Simulation summary

With r2SCAN+rVV10, we obtain for KB5O7(OH)2·H2O in P21/c a n(O 2p) per atom summed over filled states of 4.9 and a mean energy of the filled oxygen 2p states measured from the valence band edge of -2.80 eV. Calculations on Eu₂Au₂Sn₅ in P2₁/m with r2SCAN meta-GGA yield a n(Eu 5d) per atom summed over filled states of 1.8, an occupied Eu 5d band centre relative to EF of -3.28 eV, a n(Eu 4f) per atom summed over filled states of 6.9, an occupied Eu 4f band centre relative to EF of -0.42 eV, a n(Au 5d) per atom summed over filled states of 9.6 and an occupied Au 5d band centre relative to EF of -5.15 eV. Calculations on Rb₂ZnCrS₄ in Fddd with r2SCAN+rVV10 yield a n(S 3p) per atom summed over filled states of 4.9 and a mean energy of the filled sulfur 3p states measured from the valence band edge of -2.43 eV. With r2SCAN meta-GGA, we obtain for Bi₂W₃O₁₀(TeO₃)₂ in C2/c a n(Te 5s) per atom summed over filled states of 1.4, a mean energy of the filled tellurium 5s states measured from the valence band edge of -7.97 eV, a n(Te 5p) per atom summed over filled states of 1.8, a mean energy of the filled tellurium 5p states measured from the valence band edge of -4.15 eV, a n(O 2p) per atom summed over filled states of 4.9 and a mean energy of the filled oxygen 2p states measured from the valence band edge of -2.61 eV. With r2SCAN meta-GGA, we obtain for Fe6CoAl in Cmmm a n(Fe 3d) per atom summed over filled states of 6.8, an occupied Fe 3d band centre relative to EF of -2.69 eV, a n(Co 3d) per atom summed over filled states of 7.7, an occupied Co 3d band centre relative to EF of -2.86 eV, a n(Al 3p) per atom summed over filled states of 2.8 and an occupied Al 3p band centre relative to EF of -3.93 eV. With r2SCAN meta-GGA, we obtain for La4NiGa12 in Im-3m a n(La 5d) per atom summed over filled states of 2.5, an occupied La 5d band centre relative to EF of -2.51 eV, a n(La 4f) per atom summed over filled states of 0.2, an occupied La 4f band centre relative to EF of -1.48 eV, a n(Ni 3d) per atom summed over filled states of 8.8 and an occupied Ni 3d band centre relative to EF of -1.83 eV. With r2SCAN meta-GGA, we obtain for La8IrIn2 in C2/m a n(In 5s) per atom summed over filled states of 1.1, an occupied In 5s band centre relative to EF of -5.35 eV, a n(In 5p) per atom summed over filled states of 2.1 and an occupied In 5p band centre relative to EF of -1.35 eV. Calculations on Sc₂MgRh₄In in P4/mmm with r2SCAN meta-GGA yield a n(Sc 3d) per atom summed over filled states of 1.8, an occupied Sc 3d band centre relative to EF of -2.40 eV, a n(Rh 4d) per atom summed over filled states of 8.5, an occupied Rh 4d band centre relative to EF of -2.24 eV, a n(In 5s) per atom summed over filled states of 1.1 and an occupied In 5s band centre relative to EF of -6.29 eV.